At the DD-PBE0 on HSE06 geometries level, N_{O} in orthorhombic hafnium(IV) oxide [Pca2₁, no. 29] (charge 0, spin 1/2, on the O site with 3 Hf at a mean 2.10 Å, about C1 symmetry, nucleus: N with 3 Hf at 2.10 to 2.18 Å, part of the defect and with the most spin) (remark: the electron may be partly the host's own) shows an isotropic part of the nitrogen-14 hyperfine tensor of 17.9 MHz, a ¹⁴N anisotropic hyperfine constant b (A∥ = a + 2b) of 36.8 MHz, a quadrupolar coupling constant C_Q for nitrogen-14 of 6.09 MHz and a N↑ − N↓ in the atom's Voronoi cell of 0.833 electrons. At the HSE06 level, a nearest-neighbor Al_{Ga}–Nᵢ pair in wurtzite gallium mononitride [P6₃mc, no. 186] (charge +2, spin 1/2, about C1 symmetry, nucleus: N with 1 N at 1.18 Å and 2 Ga at 2.06 to 2.12 Å, 1.18 Å from the atom with the most spin) shows an isotropic part of the nitrogen-14 hyperfine tensor of 2.51 MHz, a ¹⁴N anisotropic hyperfine constant b (A∥ = a + 2b) of 16.9 MHz, a quadrupolar coupling constant C_Q for nitrogen-14 of 4.46 MHz, a η_EFG of 0.16, a N↑ − N↓ in the atom's Voronoi cell of 0.270 electrons and a net s-electron spin within the atom's projector augmented-wave sphere of 0.004 electrons. At the HSE06 level, a nearest-neighbor C_{N}–C_{N} pair in β-trisilicon tetranitride [P6₃/m, no. 176] (charge -1, spin 1/2, on the N site with 3 Si at a mean 1.73 Å and the N site with 3 Si at a mean 1.73 Å, about C3h symmetry, nucleus: N with 3 Si at 1.74 Å, 3.0 Å from the atom with the most spin, mean of 2 alike) (remark: this charge is never the stable one) shows an isotropic part of the nitrogen-14 hyperfine tensor of 3.41 MHz, a ¹⁴N anisotropic hyperfine constant b (A∥ = a + 2b) of 1.39 MHz, a quadrupolar coupling constant C_Q for nitrogen-14 of -2.30 MHz, a η_EFG of 0.00, a N↑ − N↓ in the atom's Voronoi cell of 0.027 electrons and a net s-electron spin within the atom's projector augmented-wave sphere of 0.001 electrons. At the r2SCAN on HSE06 geometries level, As on N's site in wurtzite AlN [P63mc] (charge +2, spin 1, about Cs symmetry, nucleus: N with 4 Al at 1.85 to 1.90 Å, 3.02 Å from the atom with the most spin) (remark: in a test radical the isotropic part was over 25% off the all-electron value) shows an isotropic part of the nitrogen-14 hyperfine tensor of 4.46 MHz and a ¹⁴N anisotropic hyperfine constant b (A∥ = a + 2b) of 2.16 MHz. At the DD-PBE0 on HSE06 geometries level, a nearest-neighbor O_{N}–Hᵢ pair in sinoite (disilicon dinitride oxide) (charge +1, spin 1/2, about C1 symmetry, nucleus: N with 3 Si at 1.72 to 1.73 Å, 2.52 Å from the atom with the most spin) (remark: this charge is never the stable one) shows an isotropic part of the nitrogen-14 hyperfine tensor of 6.55 MHz, a ¹⁴N anisotropic hyperfine constant b (A∥ = a + 2b) of 2.05 MHz, a quadrupolar coupling constant C_Q for nitrogen-14 of -2.22 MHz and a N↑ − N↓ in the atom's Voronoi cell of 0.033 electrons. At the r2SCAN on HSE06 geometries level, a nearest-neighbor V_{B}–V_{N} pair in zinc-blende boron nitride (charge +1, spin 1/2, about Cs symmetry, nucleus: N with 4 B at 1.56 to 1.59 Å, 2.45 Å from the atom with the most spin) (remark: in a test radical the isotropic part was over 25% off the all-electron value) shows an isotropic part of the nitrogen-14 hyperfine tensor of 7.58 MHz and a ¹⁴N anisotropic hyperfine constant b (A∥ = a + 2b) of 2.41 MHz. At the PBEsol on HSE06 geometries level, a nearest-neighbor Ge_{In}–N_{O} pair in bixbyite diindium trioxide [Ia3̄, no. 206] (charge +1, spin 1/2, on the In site with 6 O at a mean 2.18 Å, about C1 symmetry, nucleus: N with 1 Ge at 1.96 Å and 3 In at 2.21 to 2.50 Å, part of the defect and with the most spin) (remark: this charge is never the stable one) shows an isotropic part of the nitrogen-14 hyperfine tensor of 20.9 MHz, a ¹⁴N anisotropic hyperfine constant b (A∥ = a + 2b) of 31.9 MHz, a quadrupolar coupling constant C_Q for nitrogen-14 of 3.97 MHz and a N↑ − N↓ in the atom's Voronoi cell of 0.719 electrons.